CsCl-type PdMg
functional: LDA (VWN)
near-Fermi-level density of states (DOS, window half-width ≈ 0.2 eV): 0.460 states/eV per atom
mean Fermi velocity ⟨vF⟩: 7.906 10⁵ m/s